First-principles data

InGaZnO<sub>4</sub> quenched into the amorphous state at 270 K ps⁻¹, O atom (neighbours Zn at 1.98 Å (which has 4 O), Zn at 1.99 Å (5 O), In at 2.04 Å (4 O), Zn at 2.18 Å (4 O); 3.21 Å from the defect) at an O vacancy (charge +2; the missing O was bonded to 2 In and 1 Ga; nearest metals Ga at 1.9 Å, In at 2.4 Å, In at 2.6 Å, Ga at 3.5 Å and Ga at 3.5 Å), broadening width 1 eV, energies corrected to reproduce the experimental peak in ZnO
functional: r2SCAN with half a core hole
remark: not checked against measurements; a learned potential made the glass
maximum cross-section σ<sub>max</sub> of the 1st of 4 O K-edge absorption peaks: 1.04 Mb
peak absorption cross section at the oxygen K edge (2nd peak out of 4): 0.88 Mb
oxygen K-edge X-ray absorption cross section at peak 3 of 4: 0.69 Mb
peak absorption cross section σ<sub>peak</sub> at the oxygen K edge (4th peak out of 4): 0.50 Mb

Re<sub>2</sub>Al (#139), Al vacancy (V<sub>Al</sub>)
functional: GGA-PBEsol
remark: the same calculation in r2SCAN missed its lab check on diffusion in compounds
migration barrier in the basal plane: 3.15 eV
basal-plane diffusion activation energy Q, E<sub>f</sub> + E<sub>m</sub>, stoichiometric composition at 300 °C: 6.12 eV

scandium trialuminide (Al<sub>3</sub>Sc) (#221), N in an interstitial position (N<sub>i</sub>), most favorable position, N surrounded by 4 Al and 2 Sc atoms, with respect to N in gaseous N<sub>2</sub>
functional: r2SCAN+rVV10 on rescaled r2SCAN geometries
remark: not checked against measurements
solution energy without ZPE correction: -0.77 eV
impurity solution energy after r2SCAN zero-point correction: -0.76 eV

CuAu-I ordered InGaAs2 (P-4m2), Ru on Ga's site, an ordered alloy, in its lowest form at each charge
functional: DD-r2SCAN
remark: not checked against measurements
minimum principal component of the elastic dipole tensor, charge state +1, Fermi level at the valence band maximum (positive for expansion): -2.8 eV
median eigenvalue of P<sub>ij</sub> for q = +1 and E<sub>F</sub> = E<sub>v</sub> (positive = lattice expansion): -0.5 eV
maximum principal elastic dipole, charge +1, E<sub>F</sub> − E<sub>VBM</sub> = 0 (positive for expansion): -0.5 eV

α-cristobalite SiO<sub>2</sub> (101) with silanol number α<sub>OH</sub> = 4.9 nm⁻² (single silanols), Si atom (in C2H6ClSi; bonded to 2 C and Cl, and to O of the surface) of the adsorbed product of the step O-H* + SiMe3Cl → O-SiMe2Cl* + CH4, coverage 0.61 × 10¹⁴ cm⁻²
functional: PBEsol ΔSCF on r2SCAN+rVV10 geometries
remark: its lab check passed, but had no case like this; the product may have lower forms
Si 2p3/2 BE (vs. E<sub>vac</sub> of the adsorbate-free surface, one-point calibration to experiment): 107.71 eV
binding energy offset of the silicon 2p3/2 photoemission peak from the substrate's own peak: -0.69 eV

charge-compensated Fe-doped tetragonal ZrO<sub>2</sub> (P42/nmc) with Fe on 12.5% of cation sites and vacancies on 3.12% of O sites, cell and ions relaxed to zero stress, single Zr<sub>28</sub>Fe<sub>4</sub>O<sub>62</sub> SQS cell
functional: DFT-LDA
remark: not checked against measurements; the tetragonal cell is distorted, and is tetragonal only on average
calculated energy band gap (counting any defect levels): 0.54 eV

zinc monoxide (ZnO), P-for-O substitution (P<sub>O</sub>), charge 0, spin 1/2, about C1 symmetry, nucleus: O with 4 Zn at 1.96 to 1.98 Å, 3.3 Å from the atom with the most spin
functional: DD-PBE0 on HSE06 geometries
isotropic hyperfine parameter a for ¹⁷O: -10.8 MHz
A<sub>dip</sub>(¹⁷O) (A∥ = A<sub>iso</sub> + 2A_dip): -4.87 MHz
oxygen-17 quadrupole coupling constant (QCC): -0.78 MHz
N↑ − N↓ in the atom's Voronoi cell: 0.029 electrons

amorphous Al<sub>2</sub>O<sub>3</sub> film on amorphous InGaZnO<sub>4</sub>, O atom (bonded to 1 H at 0.98 Å, 1 Ga at 1.88 Å and 1 Zn at 2.02 Å; bonded to the added H; 2.2 Å into the amorphous InGaZnO4 from the interface) at Si on Ga's site with added H (charge +2; 2.2 Å into the amorphous InGaZnO4 from the interface) in a stack
functional: HSE06 ΔSCF
remark: atoms' shifts narrowly missed their lab check; one small model of the interface; includes a wider rearrangement of the stack
O 1s chemical shift from the average binding energy in the bulk-like region of the amorphous InGaZnO<sub>4</sub> in the absence of the defect: 1.81 eV

W(110), with half a layer of O in threefold hollows (2×1), reaction SiMe3(NMe2) → SiMe3* + NMe2* (SiMe3(NMe2) = (dimethylamino)trimethylsilane), 1.13 nm² cell, gas at 10 Pa
functional: transition-state theory on rev-vdW-DF2//r2SCAN+rVV10
remark: this method missed its lab check on sticking probabilities; with estimated vibrations
base-10 logarithm of the unimolecular rate constant from the adsorbed state in s⁻¹ at 250 °C: 3.6

adsorbate-free Mo(110) surface, ordered monolayer of the phosphonic acid C2H7O3P (R-PO(OH)2 → RPO3H* + ½ H2, R = ethyl), 4.77 × 10¹⁴ molecules/cm², 1 per cell
functional: optB88-vdW on rev-vdW-DF2 geometries
remark: not checked against measurements; noisy by about 0.05 eV
bare-substrate work function: 4.85 eV

Cu diffusion along the (21-31) twin boundary in hcp Ru
functional: r²SCAN
remark: this method missed its lab check
sum of migration energy along [-12-1-3] and any defect formation energy: 2.44 eV
activation energy including any defect formation (in the plane, perpendicular to [-12-1-3]): 3.05 eV
activation energy difference relative to bulk diffusion, along the easiest direction: -2.30 eV
Q<sub>gb</sub> − Q<sub>v</sub> + E<sub>seg</sub> (minimum over directions, E<sub>seg</sub> < 0 for segregation): -3.00 eV

NiAl (Pm-3m), Rh on Al's site
functional: PBEsol on r2SCAN geometries
remark: not checked against measurements
heat of solution of rhodium (references: bulk Rh and bulk Al): 1.22 eV

bare monoclinic HfO2(-111), C atom (bonded to 2 O and C, and to O of the surface) of intact adsorbed acetic acid, coverage 0.76 per nm²
functional: PBEsol ΔSCF on r2SCAN+rVV10 geometries
remark: its lab check passed, but had no case like this; at best metastable, as a reacted form is lower
C 1s BE (vs. E<sub>vac</sub> of the adsorbate-free surface, one-point calibration to experiment): 294.29 eV

reaction 2 Ni(CH2CHCH2)Cp(g) + 1/2 Si2Cl6(g) + 7/2 H2(g) → Ni2Si(s) + 2 CpH(g) + 2 CH3CHCH2(g) + 3 HCl(g)
functional: RPBE//rev-vdW-DF2
remark: this method missed its lab check, putting depositions too far uphill
electronic reaction energy ΔE<sub>r</sub>: -1.73 eV
free energy change of the reaction at 200 °C, 1 bar of each gas: -2.56 eV
free energy change of the reaction at 300 °C, 1 bar of each gas: -2.79 eV
free energy change of the reaction at 400 °C, 1 bar of each gas: -3.01 eV

bare TiN(100), reaction RuO4 → RuO4* (between the inhibitors) at a full inhibitor layer of acetylacetone (enol) (bound by Hacac → C5H7O2* + ½ H2; 3.4 per nm²), 1.78 nm² cell
functional: rev-vdW-DF2//r2SCAN+rVV10
remark: not checked against measurements; its electronic state is in doubt; the adsorbed precursor is ionized, so this holds only at about one per cell; the top may be a constrained point on the way into the layer
activation energy from the adsorbed state: 1.09 eV

reaction Ir(EtCp)* → Ir* + (EtCp)* on Al/Ir-terminated IrAl(110)
functional: harmonic transition-state theory on RPBE//rev-vdW-DF2
remark: the barrier may be too low, as DFT didn't follow the whole path; a much lower path may exist; DFT didn't follow the whole path
decadic logarithm of the forward rate coefficient in s⁻¹ at 200 °C: -16.5
decadic logarithm of the forward rate coefficient in s⁻¹ at 300 °C: -11.5
decadic logarithm of the forward rate coefficient in s⁻¹ at 400 °C: -8.0
log10(k<sub>rev</sub>/s⁻¹) at 300 °C, per site at unit coverages: 1.3

anatase TiO2 with 2 Nd for Ti and 1 O vacancy in 8 formula units, lowest arrangement found, stress-free, space group P1, the ideal anatase cell's axes a ≤ b
functional: r2SCAN+rVV10
remark: not checked against measurements; the anatase cell is probably only metastable; the anatase cell is partly reconstructed; an anion lies between two sites, so this means little; includes local shifts around the defects
average polar displacement of Ti along a: 0.004 Å
average polar displacement of Ti along b: 0.038 Å
average polar displacement of Ti along c: 0.012 Å
P<sub>ion</sub> (formal charges): 2.5 μC/cm²

regular Si-N bond near the interface of nitrided SiO2 on Si(001), 1.5 Å into the amorphous SiO2 from interface 1, total charge 0, reaction: Si-N + H2O → Si-OH + H-N
functional: HISS
remark: one path at one site in one model; not checked against measurements
ΔE‡ (forward): 1.35 eV
reverse barrier: 1.16 eV
reaction energy ΔE<sub>r</sub> (E<sub>FS</sub> − E<sub>IS</sub>): 0.19 eV

Ni vacancy on Al-terminated D513 Ni2Al3(10-10), most stable termination, unreconstructed
functional: RPBE + transition-state theory with r2SCAN vibrations
remark: the same calculation in r2SCAN missed its lab check on pure metals' adatoms; its lowest form is Al vacancy plus Al on Ni's site; a lower path may exist
decimal logarithm of the defect diffusivity in cm²/s for surface migration along [010] at 300 °C: -17.2

K_i in amorphous TiO<sub>2</sub>, Fermi level at the middle of the band gap
functional: HSE06 on r2SCAN geometries
remark: not checked against measurements; a learned potential made the glass
most stable charge state: 1 e

gas-phase reaction BH2(OEt) → BH(OEt) + H
functional: r2SCAN-D4//PBE0-D3(BJ)
remark: not checked against measurements
enthalpy of bond dissociation at 298 K: 414.3 kJ mol⁻¹

NiSi(010) (clean surface, Pnma indexing, b = shortest axis), C atom (bonded to H and C, and to Si of the surface; one of 2 alike) of intact adsorbed C2H2, coverage 0.89 × 10¹⁴ cm⁻²
functional: RPBE ΔSCF on r2SCAN+rVV10 geometries
remark: its lab check passed, but had no case like this; the thin slab distorts; the surface is metastable, as it has a lower form
C 1s binding energy (referenced to the Fermi level, calibrated to one measured line): 283.21 eV

the aqueous equilibrium [Mn(H2O)6]²⁺ + CH2N5⁻ ⇌ [Mn(CH2N5)(H2O)5]⁺ + H2O, ligand, in any protonation state: 5-aminotetrazolate
functional: PBE0-D3(BJ)/SMD//B3LYP-D4 with 12 explicit outer waters
remark: the same calculation in ωB97M-V/SMD missed its lab check; the method's mean absolute error on like measurements is 2.2 log units
log10 of the complex formation constant at 25 °C: 3.1

one I-for-Si substitution 4.2 Å deep in TaSi<sub>2</sub>(10-12) with Si termination
functional: r2SCAN+rVV10 on rescaled rev-vdW-DF2 geometries
remark: the same calculation in rev-vdW-DF2 missed its lab check on pure metals
I-for-Si substitutional energy with μ(I) = E(HI, gas) − ½E(H<sub>2</sub>, gas) and μ(Si) = E(solid Si) per atom: 3.99 eV

tetragonal (P42/nmc) ZrO2 with Al on 6.25% of the cation sites and compensating vacancies on 1.56% of the O sites, clamped to the polar phase's (111) plane at +3% biaxial strain, in its own lowest orientation, one quasi-random Zr30Al2O63 cell
functional: DFT-LDA
remark: the same calculation in r2SCAN+rVV10 missed its lab check; the tetragonal cell is distorted, and is tetragonal only on average
mean static dielectric constant at fixed strain: 38.1
static ε^S<sub>33</sub> in the film frame, fourfold axis at ~55° to the film normal: 27.0
smallest eigenvalue of the static ε<sub>r</sub> tensor at zero strain change: 19.8
median principal value of the static relative permittivity tensor, constant strain: 32.4
ε<sub>max</sub>^S (static, largest principal value): 62.1

amorphous In-Ga-Zn oxide (In:Ga:Zn = 3:1:2), O atom (bonded to 2 In, 1 Ga and 1 Zn at 1.84 to 2.60 Å), defect-free, quenched sample 4
functional: r²SCAN
remark: such values missed their lab check; a learned potential made the glass
¹⁷O quadrupole coupling C_Q (eQV_zz/h): 4.25 MHz
electric-field-gradient (EFG) asymmetry η: 0.32

alpha-Al2O3 (R-3c), interstitial Au
functional: HSE
remark: a lower state may be missing; spin-orbit coupling matters here, and is left out; the carriers may be the host's own; less sure for a partly filled d or f shell; an unsure finite-size correction; a charge may not be stable; the host's gap may be too narrow; the guest may have taken a host atom's site; this method missed its lab check
(+5/+4) defect level above the top of the valence band: 0.44 eV
(+5/+4) defect level below the bottom of the conduction band: 7.67 eV

gas-phase reaction Ru(CH2CHCH2)2(cod) → RuH(CH2CHCH2)(cod) + CH2CCH2, cod: 1,5-cyclooctadiene
functional: PBE0-D3(BJ)//ωB97M-V
remark: the same calculation in ωB97M-V missed its lab check on main-group barriers; the saddle lies below the separated products; a bond opens before this saddle, over an unknown barrier
activation enthalpy ΔH‡ at 298 K, one step: 136.6 kJ mol⁻¹

Ir (Fm-3m), in uniaxial strain normal to (100), lateral lattice held
functional: GGA-PBEsol
remark: past the first instability in r2SCAN
σ<sub>true</sub> (tension, ε = 12%): 50.7 GPa
σ<sub>true</sub> (tension, ε = 15%): 56.0 GPa
σ<sub>true</sub> (tension, ε = 18%): 59.1 GPa
σ<sub>true</sub> (tension, ε = 21%): 60.5 GPa
σ<sub>true</sub> (tension, ε = 24%): 60.7 GPa
σ<sub>true</sub> (tension, ε = 27%): 60.1 GPa

Si<sub>0.5</sub>Ge<sub>0.5</sub>(100)-(2×1):H surface (initially one H per dimer atom) with HF added at a coverage of 1.6 nm⁻², recoil ejection of GeH2 from the surface, kick along the outward normal to the group GeH2 as a whole, which has 1 Ge-Ge and 1 Ge-Si bonds to the surface and whose Ge lies 1.34 Å below the highest atom, 1.22 nm² cell at 0 K
functional: r2SCAN+rVV10 on r2SCAN geometries
remark: not checked against measurements
ΔE for removal of neutral GeH<sub>2</sub> to infinity (all atoms frozen): 4.54 eV

CaPd5 (P6/mmm)
functional: RPBE
remark: not checked against measurements
EPC constant λ: 0.385
λ<sub>tr</sub> along the a axis: 0.393
transport EPC constant λ<sub>tr</sub> (c axis): 0.442
ω<sub>log</sub>: 10.0 meV

α-germanium(II) selenide, Si-for-Ge substitution (Si<sub>Ge</sub>)
functional: r2SCAN+rVV10
QTAIM charge of the Si atom with the defect in the 0 charge state: 1.01 e